Calculated properties

- BaCuSn (space group Imm2), at the lattice parameters of BaAgSn: DFT (PBEsol) density of states within about 0.2 eV of the Fermi level 0.322 states/eV per atom, Drude plasma energy (mean over directions) 1.879 eV, resistivity times mean free path, ρλ (mean over directions) 56.77 10⁻¹⁶ Ω m²
- B4N2PAs (space group R3m), -1.5% uniaxial deformation along [0001]: hybrid DFT (HSE06) mean transverse strain 0.223 %
- GeBi4STe6 (space group P-3m1): r2SCAN+rVV10+SOC formation energy -0.20 eV per atom
- Zr3SSe5 (space group P3m1): evGW@r2SCAN calculated smallest direct gap 1.986 eV